## CdGa<sub>2</sub>Se<sub>2</sub>Te<sub>2</sub> [C2]
PBEsol results
lowest zone-center optical phonon frequency (negative if imaginary): 51.74 cm⁻¹

## LiMgO<sub>2</sub>Rb [C2/m]
MACE-MPA-0 (machine-learned potential) results
lowest zone-center optical phonon frequency (negative if imaginary): 38.91 cm⁻¹